First-principles data

BaPtTe [P63/mmc, no. 194], (11-20) surface plane, 9.2 Å film
functional: MGGAC
ionization energy: 3.28 eV

Ta3Mo2Rh [Cmmm, no. 65], (010) surface plane, 6.7 Å film
functional: r2SCAN
E_surf: 3.34 J m-2

ZrNi4In [F-43m, no. 216], In-site Al (AlIn), 1 in 4
functional: PBEsol+DMFT
largest persistent d-electron local moment in the paramagnet: 0.086 Bohr magnetons
largest instantaneous d-shell magnetic moment: 1.022 Bohr magnetons

TaWS3Se [P1, no. 1], Ta-site Bi (BiTa) (next to 6 S), 1 in 4
functional: HSE06+D3(BJ)
remark: doubtful: the cells may differ in a second way, such as a distortion that only some of them made, so their differences needn't come from the stated change
density of states within about 0.4 eV of the Fermi energy: 0.221 states/eV per atom

La3Se2S [P-3m1, no. 164], neutral S vacancy (VS), 24-atom cell, from the pure elements
functional: r2SCAN
energy of formation: 5.25 eV

BeZn4Se3Te2 [Imm2, no. 44], (100) surface plane, 4.0 Å film
functional: LDA
remark: doubtful: it includes the strain energy of another functional's geometry
E_surf: 0.40 J m-2

Hf2VGe2 [P4/mbm, no. 127]
functional: LAK
remark: doubtful: it includes the strain energy of another functional's geometry
enthalpy of formation: -0.57 eV per atom

Ca2Ni2Zn [Immm, no. 71], (100) surface plane, 4.1 Å film
functional: r2SCAN+rVV10
work function: 3.19 eV

Mn6IrCo [P-6m2], neutral Mn vacancy (site 2 of 2), 24-atom cell, from the pure elements
functional: r2SCAN
energy of formation: 2.23 eV

Zr6ZnBi2 [P-62m, no. 189]
functional: PET-OMAD-S (machine-learned potential)
enthalpy of formation: -0.37 eV per atom

RbICl [P-1, no. 2], (100) surface plane, 13.7 Å film
functional: r2SCAN+D3(BJ)-ATM
ionization energy: 5.52 eV

Sr3IrN3 [P63/m, no. 176], N-site O (ON), 1 in 12
functional: r2SCAN
substitutional energy: -2.85 eV

Co2Pd6Ni [Fmmm, no. 69], (100) surface plane, 5.7 Å film
functional: HSE06
remark: doubtful: it includes the strain energy of another functional's geometry
E_surf: 1.48 J m-2

Ta15Ru [Pm-3m], neutral O interstitial, 32-atom cell, Ru-rich
functional: HSE06
remark: doubtful: it includes the strain energy of another functional's geometry
energy of formation: -4.03 eV

Fe4GaGe3 [R3, no. 146], neutral Fe vacancy (VFe) (next to 6 Fe, 2 Ga and 5 Ge), 32-atom cell, from the pure elements
functional: PBEsol
energy of formation: 0.83 eV

CsRbC2 [Pnma, no. 62], neutral C vacancy (VC), 32-atom cell
functional: LDA
cell spin magnetic moment: 2 Bohr magnetons
maximum local spin moment: 1.534 Bohr magnetons